DFT results

(010)-oriented Sr2PdO4 surface (Pbam), 14.6 Å film / HISS+SOC / theoretical smallest direct gap 3.078 eV
(11-20)-oriented HfTiNi2Si2 surface (R3m), 4.0 Å film / HSE / theoretical smallest direct gap 0.689 eV
(010)-oriented Cd3S2Se surface (Cc), 10.9 Å film / HSEsol / theoretical smallest direct gap 2.180 eV
(11-20)-oriented Cd4HgS4Se surface (R3m), 6.2 Å film / HSE / theoretical smallest direct gap 2.367 eV